Formula, Space group, Case, Functional, Remark, Result
clean Si(001)-2×1 with −3.0% in-plane biaxial strain, -, "reaction Ge (second layer) + Si (top layer) → Ge (top layer) + Si (second layer) (direct exchange between the top two layers; the two bonded atoms swap places directly, with no adatom or vacancy to help), 2.22 nm² simulation cell", transition-state theory on RPBE//r2SCAN+rVV10, not checked against measurements; a bare dimer is flat rather than buckled in some state, common logarithm of the reaction rate constant over the barrier (s⁻¹) at T = 400 °C 5.6; common logarithm of the reaction rate constant over the barrier (s⁻¹) at T = 600 °C 7.4; common logarithm of the reaction rate constant over the barrier (s⁻¹) at T = 800 °C 8.6; common logarithm of the reaction rate constant over the barrier (s⁻¹) at T = 1000 °C 9.4
gas-phase dissociation PCl2(NHMe) → PCl(NHMe) + Cl, -, -, PBE0-D3(BJ)//ωB97X-D3(BJ), not checked against measurements, bond cleavage energy at 0 K 3.48 eV
CoSi, "P213, no. 198", "free-standing (100) nanofilm (thickness 0.44 nm), at 300 K, transport along the better-conducting in-plane <100> axis, 8 atomic layers thick, two Co/Si surfaces each cut 0.87 Å above the adjacent Co/Si layer", PBEsol + non-self-consistent spin-orbit coupling on rescaled r2SCAN geometries, not checked against measurements; the relaxation wasn't fully converged; functionals differ widely on its moments, ballistic-limit G/W (chemical potential shift Δμ = -0.2 eV) 2.35 G₀/nm; ballistic-limit G/W (chemical potential shift Δμ = -0.1 eV) 1.76 G₀/nm; ballistic-limit G/W (chemical potential shift Δμ = +0.1 eV) 2.09 G₀/nm; ballistic-limit G/W (chemical potential shift Δμ = +0.2 eV) 2.72 G₀/nm
amorphous indium gallium zinc oxide with an atomic ratio of In:Ga:Zn = 4:2:3, -, "O atom (bonded to 2 In and 2 Zn; 3.64 Å from the defect) at interstitial H (charge +1; as a hydroxyl; nearest metals Zn at 2.4 Å, Zn at 2.5 Å, Ga at 2.6 Å, In at 2.7 Å and In at 2.8 Å)", LAK on r2SCAN geometries, such values missed their lab check; a learned potential made the glass, ¹⁷O NMR quadrupolar coupling parameter C_Q 2.11 MHz
monoclinic ZrO2, "P21/c, no. 14", "tin substitutional on zirconium (Sn_Zr), charge +1, spin 1/2, about C1 symmetry, nucleus: O with 1 Sn at 2.03 Å and 2 Zr at 2.06 to 2.17 Å, 2.75 Å from the atom with the most spin", r2SCAN on HSE06 geometries, -, ¹⁷O quadrupolar coupling constant CQ -2.73 MHz; site spin magnetisation (Voronoi-cell integration) 0.034 electrons
"1T-ZrS2 (monolayer, free-standing), defect: Au adatom", -, -, DFT-HSE06, "such sites, shapes and spins missed their lab check", "total spin moment, charge state +1 0.0 μB; Au–S bond length to the nearest neighbor (q = +1) 2.27 Å; vertical height of Au above the outermost atomic layer of the monolayer, charge state +1 0.72 Å; Bader charge on Au (q = +1) 0.09 e; total spin moment, charge state -1 0.0 μB; Au–S bond length to the nearest neighbor (q = -1) 2.44 Å"
elementary step Al(CH3)2Cl2* + RuCl3* → Ru(CH3)Cl3* + Al(CH3)Cl2* on Al-terminated RuAl(100), -, -, RPBE//rev-vdW-DF2, "a bond is so stretched that an adsorbate may be little more than its pieces; the barrier may be far too high, as the path may not begin at the reactant's lowest pose; only an estimate, as no saddle converged", ΔE‡ from the separately adsorbed reactants 1.13 eV
CH2N(ads) → HCN(ads) + H(ads) on Si-terminated tetragonal WSi2(112), -, -, rev-vdW-DF2, "this method missed its lab check; the barrier may be too low, as DFT didn't follow the whole path", Ea from the adsorbed reactant 1.31 eV
HfI4/m-WO3(001) (clean surface), -, "molecular adsorption, coverage 0.92 nm⁻²", rev-vdW-DF2//r2SCAN+rVV10, not checked against measurements, "energy of adsorption, negative when adsorption is favorable -1.50 eV"
the reaction CH2OH* → CHOH* + H* on Al/Co-terminated CoAl(110), -, -, harmonic transition-state theory on RPBE//rev-vdW-DF2, -, "log₁₀ of the forward rate constant kf (s⁻¹) at 200 °C 11.9; log₁₀ of the forward rate constant kf (s⁻¹) at 300 °C 12.2; log₁₀ of the forward rate constant kf (s⁻¹) at 400 °C 12.4; log₁₀(k_−1/s⁻¹), reverse step, per site with θ = 1 for each reacting adsorbate, T = 300 °C 8.3"
SiC, "P63mc, no. 186", "He interstitial at a 1SSF(3,1) on (0001), 4H stacking, Zhdanov indices ordered towards the Si face, total charge 0 e", r2SCAN (VASP), -, net Bader charge on He at the most stable site in or next to the fault -0.1 e; minimum He–Si separation for the most stable site at or adjacent to the fault 2.010 Å; Bader charge of He far from the fault -0.1 e; minimum He–Si distance far from the fault plane 2.010 Å; ΔV_rel at a site remote from the fault plane 3.4 Å^3
bare Co(0001) surface, -, "ordered monolayer of the phosphonic acid C4H11O3P (R-PO(OH)2 → RPO3* + H2, R = butyl), packing density 3.81 molecules/nm², 1 per supercell", r2SCAN+rVV10 on rev-vdW-DF2 geometries, not checked against measurements, energy change per molecule on reaction of the gas with the uncoated surface (negative if energy is released) -1.28 eV; work function of the bare surface 5.11 eV
gas-phase ion-pair formation e⁻ + Cu(OtBu) → Cu⁻ + OtBu⁺ (rearranged) + e⁻, -, -, r2SCAN-D4//ωB97X-D3(BJ), not checked against measurements, thermochemical threshold Eth(0 K) 7.34 eV
3C-SiC (F-43m) with Ge on 0.926% of the C sites (4.5×10²⁰ cm⁻³), -, "periodic array of neutral dopants, at the undoped r2SCAN lattice, no spin-orbit coupling", TASK on r2SCAN geometries, not checked against measurements, number of free carriers per dopant atom in the host bands 0.00
Ag, "Fm-3m, no. 225", "free-standing (111) nanofilm (thickness 0.95 nm), 4-layer slab", DFT-r2SCAN, -, N(EF) 0.279 states/(eV atom)
a-InGaZnO4 (cooling rate 3 K/ps), -, "Ga atom (bonded to 4 O; 2.89 Å from the defect) at interstitial H (charge -1; as H on metal; nearest metals Ga at 1.6 Å, Zn at 1.8 Å, Zn at 2.5 Å, Ga at 2.6 Å and Zn at 2.7 Å)", HSE06 on r2SCAN geometries, such values missed their lab check; a learned potential made the glass; usually not the lowest form at this charge, ⁷¹Ga QCC (C_Q) -12.9 MHz
additional N atom in a-TaN, -, ensemble average over cells, r2SCAN on a learned potential's geometries, "a learned potential made the glass; too high, as those sites weren't relaxed in DFT", median energy of its other sites above the most stable 3.55 eV
second transition state in the aqueous cleavage of the Si-H bond of Si(OSiH3)(SiH3)(OH)-H (a cluster model of silicon with oxygen) by HF, -, "3 further explicit waters, etchant at 1 mol/L, associative path; at this point: Si-H breaks and 3 H transfers", B3LYP-D4/C-PCM, -, r(Si–H_leaving) 1.684 Å; magnitude of the unstable-mode frequency 851 cm^-1
the gas-phase dissociative ionization e⁻ + InHMe → InH + CH3⁺ + 2 e⁻, -, -, CCSD(T)//ωB97X-D3(BJ), not checked against measurements, thermochemical threshold Eth(0 K) 10.86 eV
the reaction Mo((CH3)3CN)2(N(CH3)2)2* → Mo((CH3)3CN)2(CH3NCH2)(N(CH3)2)* + H* on Mo(110), -, -, optB88-vdW//rev-vdW-DF2, the same calculation in rev-vdW-DF2 missed its lab check, Ea from the adsorbed reactant 0.49 eV; transition-state energy referenced to the vapour-phase reactant -4.19 eV
the gas-phase ion-pair formation e⁻ + OsBr4 → OsBr3⁺ + Br⁻ + e⁻, -, -, r2SCAN-D4//ωB97X-D3(BJ), not checked against measurements; a ground state's spin is unsure, thermochemical threshold Eth(0 K) 7.62 eV
TiSi2, "Fddd, no. 70", "randomly distributed substitutional Ge on Si sites, 6.2 defects per 100 lattice sites, i.e. 9% of the Si sublattice", DFT-PBEsol, -, "root mean square deviation (RMSD) of atomic positions from the lattice sites 0.03 Å; largest principal strain against the perfect crystal at equal volume (in any cell, uncertain by up to 2 points) 0.2 %"
corundum-type Ga2O3, -, arsenic substitutional on oxygen (As_O), DFT-HSE06, a charge may not be stable; an unsure finite-size correction; the carriers may be the host's own; the host's gap may be too narrow; not checked against measurements, (+5/+7) transition level above the valence band 0.01 eV; (+5/+7) transition level below the conduction band 4.63 eV
anatase TiO2(001) ALD starting surface with 4.7 terminal hydroxyls (OH) per nm², -, "reaction O-H* + AlMe3 → O-AlMe2* + CH4 (first ligand exchange), 1.28 nm² simulation cell", rev-vdW-DF2//r2SCAN+rVV10, not checked against measurements; includes a rearrangement after desorption; other bonds change too, E_des of the gaseous product -0.19 eV